Task: estimate the rev-vdW-DF2+SOC result for TiMnIr6 [P-6m2].
Answer: net moment 0.15 μB per atom

Task: estimate the r²SCAN result for Ta3NbCo8Ga4 [Pm-3m] (spins alternating (110) planes).
Answer: net moment 0.00 μB per atom

Task: estimate the PBEsol result for CoPt2Cu2 [P-3m1].
Answer: net moment 0.43 μB per atom

Q: What does r2SCAN+SOC give for PbCo2F6 [P-31m]?
A: The net moment is 0.67 μB per atom.

Task: estimate the PBEsol result for U4Ir4TlIn [P4/m].
Answer: net moment 0.24 μB per atom

Task: estimate the r²SCAN result for PbCrF6 [R-3m] (on the lattice of PbRhF6).
Answer: net moment 0.25 μB per atom

Q: What does r²SCAN give for NiCo6Ge [P-6m2]?
A: The net moment is 1.36 μB per atom.

Task: estimate the vdW-DF2 result for Ba2LaCoO6 [Fm-3m] (+2% biaxial strain in the (001) plane, other dimensions held).
Answer: net moment 0.20 μB per atom

Q: What does OFR2 give for NbCo3NiAg [R3m]?
A: The net moment is 0.52 μB per atom.

Q: What does HSE06 give for YMn2Ga2 [I4/mmm] (remark: not the ground state)?
A: The net moment is 1.45 μB per atom.

Task: estimate the HSEsol result for ZrMn4In [F-43m] (spins up-up-down-down).
Answer: net moment 0.00 μB per atom

Q: What does r2SCAN0 give for CsMnBiCl6 [P312]?
A: The net moment is 0.56 μB per atom.

Task: estimate the r²SCAN result for Co5Cu3 [R-3m] (+0.75% biaxial strain in the (0001) plane).
Answer: net moment 1.14 μB per atom

Q: What does r²SCAN give for LiLa2RuO6 [C2/m] (-3.6% biaxial strain in the (001) plane)?
A: The net moment is 0.30 μB per atom.

Q: What does LDA give for WCo2Rh [I4/mmm] (at 5 GPa)?
A: The net moment is 0.00 μB per atom.

Q: What does PBEsol give for BaMn2PSb [I4mm] (spins alternating (100) planes)?
A: The net moment is 0.00 μB per atom.

Task: estimate the PBEsol+SOC result for hexagonal FeGe [P6/mmm].
Answer: net moment 0.64 μB per atom
In experiments on FeGe (B20, P213), the saturation moment per atom is 0.5 μB (bulk, field-saturated helimagnet).

Task: estimate the PBEsol result for TiFePt2 [I4/mmm].
Answer: net moment 0.60 μB per atom

Task: estimate the LDA (VWN) result for MgSmPd4In2 [R-3m].
Answer: net moment 0.71 μB per atom

Q: What does HSE06 give for ErOH [F-43m]?
A: The net moment is 1.00 μB per atom.

Q: What does rev-vdW-DF2 give for TaVS2Se2 [R3m]?
A: The net moment is 0.13 μB per atom.

Q: What does r²SCAN give for MnIrZn4 [Immm] (remark: not the ground state)?
A: The net moment is 0.70 μB per atom.

Q: What does PBEsol give for Pt2PdMn3 [P3m1] (spins ferromagnetic)?
A: The net moment is 1.57 μB per atom.

Q: What does r2SCAN-L give for Fe3Co2Ni [C2/m] (at 9 GPa)?
A: The net moment is 1.86 μB per atom.